Simulation summary

- theta-aluminum oxide, Vac(Al)–Vac(O) complex, charge 0, spin 1/2, on the Al site with 4 O at a mean 1.77 Å and the O site with 3 Al at a mean 1.83 Å, about Cs symmetry, nucleus: Al with 6 O at 1.88 to 1.96 Å, part of the defect, 3.6 Å from the atom with the most spin: r2SCAN on HSE06 geometries (remark: the isotropic part lacks core polarization) isotropic ²⁷Al HFCC -1.42 MHz, b(²⁷Al) = (A_∥ − A_iso)/2 0.40 MHz
- w-aluminum nitride, As(Al), charge +1, spin 1/2, about Cs symmetry, nucleus: Al with 4 N at 1.88 to 1.90 Å, 4.68 Å from the atom with the most spin, mean of 2 alike: DD-PBE0 on HSE06 geometries (remark: this charge is never the stable one; rough, as it's sensitive to the k-mesh; the isotropic part lacks core polarization) isotropic ²⁷Al HFCC 7.75 MHz, b(²⁷Al) = (A_∥ − A_iso)/2 0.33 MHz